First-principles data

Within HSE06, F on N's site next to Mn on Ga's site in wurtzite GaN (P63mc) (charge -1, spin 5/2, about C1 symmetry, nucleus: Ga with 3 N at 1.96 to 2.03 Å and 1 F at 2.13 Å, 3.17 Å from the atom with the most spin) (remark: the isotropic part lacks core polarization) is found to have a ⁶⁹Ga principal hyperfine coupling constant (smallest in magnitude) of 26.7 MHz, a gallium-69 hyperfine parameter along the principal axis of second-strongest coupling of 27.6 MHz and a gallium-69 hyperfine parameter along the principal axis of strongest coupling of 30.9 MHz.